Calculated properties

Formula & Symmetry & Case & Functional & Remark & Result \\
\hline
CdZn4S4Se & R3m & - & r²SCAN & - & harmonic average of the effective mass of holes over crystal directions 0.485 mₑ \\
monoclinic Cs4Cu4Te3Se & Cm, monoclinic & uniaxial ε_[100] = -4.5%, ε⊥ = 0 & r²SCAN & without LO-TO splitting & maximum zone-center phonon frequency (no LO-TO splitting) 307 cm-1 \\